DFT results

| Compound | Symmetry | System | Functional | Remark | Result |
|---|---|---|---|---|---|
| CuCoAl2 | I4/mmm, tetragonal | - | revPBE | - | density of states N(E) averaged over approximately EF ± 0.2 eV 0.508 states/eV per atom |
| Ag2NiGe | P3m1, trigonal | external pressure of 5 GPa | PW91 | doubtful: the k-mesh, or the interpolation on it, may be too coarse | density of states N(E) averaged over approximately EF ± 0.2 eV 0.339 states/eV per atom; average electron speed at the Fermi level 5.970 10⁵ m/s |
| Ba2MnVO6 | P4/mmm, tetragonal | - | DFT-r2SCAN | - | density of states N(E) averaged over approximately EF ± 0.2 eV 0.182 states/eV per atom; near-EF spin polarization 69.79 %; largest local spin magnetic moment μ_spin 3.006 μB |
| GePb2C2 | R3m | - | DFT (LDA) | - | density of states N(E) averaged over approximately EF ± 0.2 eV 0.281 states/eV per atom |